Simulation summary

hydroxylated α-Al2O3(0001), with 15.3 bridging OH per nm², band of the O-H stretch of hydrogen-bonded OH bonded to two Al (one mode per cell) at the reacting site after the step O-SiMe3* + Al2Me6 → O-Al2Me5* + SiMe4 (earlier: SiMe3(NMe2) binds at O-H and loses NMe2 as HNMe2), 1.4 nm² cell; r2SCAN+rVV10 (remark: the product may have lower forms); average bond length for the stretching mode: 0.967 Å; Cartesian harmonic force constant k coupling the two atoms along their bond: 44.8 eV/Å²; H···C H-bond distance: 1.96 Å
Ta<sub>2</sub>C (ditantalum carbide) (space group No. 164), V_Ta–F complex, Ta vacancy creation plus F insertion beside 3 Ta, chemical potentials set by F<sub>2</sub> gas and pure tantalum; r2SCAN (remark: not checked against measurements); energy of solution ΔE<sub>sol</sub> (ZPE not included): 1.56 eV; E<sub>sol</sub> (with ZPE): 1.59 eV
single V atom adsorbed on TiN(111) with a complete O overlayer at the bulk-continuation N sites; r2SCAN+rVV10 (remark: functionals disagree on its spin; an idealized termination); nearest-neighbour distance to O at the preferred adsorption site: 1.96 Å; adsorption height at the most stable site, measured from the clean surface's topmost atom: 1.17 Å; Bader charge at the most stable site: 1.44 e; adatom local spin magnetic moment, magnitude, by Hirshfeld analysis at the energetically most favourable site: 2.56 Bohr magnetons
a-In-Ga-O (cation ratio In:Ga = 3:1), O atom (neighbours Ga at 1.98 Å (which has 4 O), In at 2.15 Å (5 O), In at 2.22 Å (5 O), In at 2.27 Å (5 O); 2.7 Å from the defect) at an O vacancy (charge 0; the missing O was bonded to 4 In; nearest metals In at 1.5 Å, In at 2.2 Å, In at 2.2 Å, In at 2.5 Å and In at 3.7 Å), broadening of 1 eV, energy axis shifted so the ZnO peak matches experiment; LAK with a full core hole on r2SCAN geometries (remark: such values missed their lab check; a learned potential made the glass); O K-edge absorption onset at a cross section of 0.25 Mb: 531.37 eV; normalized first moment of the O K-edge XAS spectrum over 528–548 eV: 538.19 eV; oxygen K-edge absorption peak energy (1st of 2 peaks): 533.3 eV; O K-edge absorption peak energy (2nd of 2 peaks): 536.3 eV